compound, symmetry, system, functional, remark, result
paramontroseite vanadium dioxide, -, +5.4% shear strain between [001] and [100], HISS, -, total magnetic moment per atom 0.33 Bohr magnetons per atom
Li5AgH4At2, C222, -, optB88-vdW, -, computed min. direct gap 2.018 eV
NaLuPoTe, "R3̄m, rhombohedral", 2 + 2 superlattice, r²SCAN, -, average electronic part of the relative permittivity 7.138; n_∞ (orientational average) 2.672
Ba₂SrRuO₆, "I4/m, tetragonal", -, SOGGA11, not the ground state, electronic density of states near the Fermi level (within about 0.2 eV) 0.586 states/eV per atom; spin polarization P close to the Fermi level 96.31 %; maximum local spin moment 1.253 μB
Cu₂HfTe₃, "P2₁/m, monoclinic", -, HSE, -, computed VBM–CBM gap 0.31 eV
ThCr2Si2-type SrCo₂Si₂, -, -, BEEF-vdW, -, average volume per atom 16.6 Å³/atom
Mg₄CuGa, "I422, tetragonal", -, PET-OMat-S (machine-learned potential), -, Voigt–Reuss–Hill shear modulus 19.27 GPa; Young's modulus E in the Hill approximation 51.56 GPa; second-order elastic constant C11 67.35 GPa; second-order elastic constant C12 48.57 GPa; second-order elastic constant C13 40.69 GPa; second-order elastic constant C33 83.12 GPa
BaMnNiAs₂, "F222, orthorhombic", -, GGA-PBEsol, -, average volume per atom 19.9 Å³/atom
ScZrW₄, "F4̄3m, cubic", -2.25% biaxial strain in the (111) plane, LDA, -, electronic density of states near the Fermi level (within about 0.2 eV) 0.673 states/eV per atom
LaCoC₂, "Amm2, orthorhombic", -, revTPSS, -, electronic density of states near the Fermi level (within about 0.2 eV) 0.394 states/eV per atom; mean magnitude of the group velocity on the Fermi surface 1.986 10⁵ m/s
VNi, "P4/nmm, tetragonal", -, WC, -, electronic density of states near the Fermi level (within about 0.4 eV) 0.957 states/eV per atom
CsRbGeCl₄, "I4mm, tetragonal", -, GGA-PBEsol, -, bulk modulus 21 GPa
Cd3PbSe4, Pmmm, -, GGA-PBEsol, -, average volume per atom 23.8 Å³/atom
TiMoS₃Se, "P3m1, trigonal", +0.75% uniaxial strain along [11-20], r2SCAN+D3(BJ), -, computed VBM–CBM gap 0.00 eV
ZnHg₄Se₅, "I4̄, tetragonal", -, HISS+SOC, -, computed min. direct gap 0.504 eV; hole effective mass (harmonic mean over directions) 0.097 m₀
VCu₃, "Pm3̄m, cubic", -, HSE12, -, computed VBM–CBM gap 0.00 eV